DFT results

## orthorhombic Au$_3$PdSr$_4$ (space group No. 25), under uniaxial strain of +1.5% in the [001] direction, other dimensions fixed
MACE-MPA-0 (machine-learned potential) results
energy relative to the unstrained structure: 1.150 meV per atom
stress along the uniaxial loading direction (positive for tension): 0.807 GPa